Computed values

DFT (LDA) run on SnGe5Si8 (space group Cm), neutral missing Ge atom (V_Ge) (next to 3 Si and 1 Sn), 42-atom host supercell finished: calculated energy of the lowest unoccupied state relative to the highest occupied state = 0.000 eV
hybrid DFT (HSE06) run on magnesium heptaboride (space group C2/m), O dopant on a B site (O_B) (site 1 of 5), 1-in-56 replacement finished: calculated energy of the lowest unoccupied state relative to the highest occupied state = 0.453 eV, cell spin magnetic moment = 1 μB, largest on-site spin moment = 0.125 μB
TASK run on InSiTe3 (space group P-31m), Mn dopant on a Te site (Mn_Te), 1-in-18 replacement finished: calculated energy of the lowest unoccupied state relative to the highest occupied state = 0.044 eV
GFN1-xTB (tight binding) run on Ge3Si2 (space group I4_1/amd), neutral Si on the Ge site (Si_Ge) (next to 4 Ge), 30-atom host supercell finished: calculated energy of the lowest unoccupied state relative to the highest occupied state = 0.179 eV
rMS-RPBEl run on Hg7Se2Te5 (space group Cm), neutral missing Se atom (V_Se) (site 1 of 2), 42-atom host supercell finished: calculated energy of the lowest unoccupied state relative to the highest occupied state = 0.000 eV
GFN1-xTB (tight binding) run on Ge5Si3 (space group P-4m2), In dopant on a Ge site (In_Ge) (site 3 of 3), 1-in-20 replacement finished: calculated energy of the lowest unoccupied state relative to the highest occupied state = 0.000 eV
vdW-DF2 run on AgBaF5 (space group P-1), O dopant on a F site (O_F) (site 2 of 5), 1-in-20 replacement finished: calculated energy of the lowest unoccupied state relative to the highest occupied state = 0.808 eV
DD-r2SCANH run on Cd3Mg2S3Se2 (space group Cm), N dopant on a S site (N_S) (next to 1 Cd and 3 Mg), 1-in-9 replacement finished: calculated energy of the lowest unoccupied state relative to the highest occupied state = 0.000 eV